| formula | space group | case | method | remark | result |
|---|---|---|---|---|---|
| TiC | Fm-3m | Pt migration by the interstitial mechanism | optB86b-vdW on r2SCAN geometries | not checked against measurements | migration barrier (in all three dimensions) 3.02 eV; solution energy at the highest saddle (against bulk Pt) 9.92 eV; energy of the true interstitial above the lowest form, where it takes a host atom's site 2.89 eV; migration barrier as a true interstitial, never resting on a host atom's site 0.49 eV |
| [Hf(C4H3O6)(OH)3(H2O)]²⁻ anion in water | - | distorted octahedral, singlet, ligand bound by 1 alcohol O and 1 carboxyl O, protonated at alcohol O; ligand, in any protonation state: L-tartrate | B3LYP-D4/C-PCM with no outer waters | - | bond length from Hf to the ligand's alcohol O 2.068 Å; bond length from Hf to the ligand's carboxyl O 2.235 Å; shortest bond length from Hf to hydroxide 2.034 Å; longest bond length from Hf to hydroxide 2.064 Å; bond length from Hf to water 2.317 Å |